Calculated properties

Crystal & Symmetry & Method & Result \\
\hline
YInGa$_2$Cl$_6$ & #146 & DFT-HSE06 & computed band gap E$_g$ 3.76 eV \\
TiNbRu & #63 & DFT-r2SCAN & ε$_1$ at 633 nm 10; imaginary permittivity ε″ at 633 nm 38 \\